Simulation summary

| formula | symmetry | system | functional | remark | final-state energy E_FS for CH4 dissociation (adjacent fragments, RPBE) [eV] |
|---|---|---|---|---|---|
| Y3Zr2Sn2Sb | Cmcm | (100) surface | RPBE | on the Y side of (100), next to Y and Zr | -0.43 |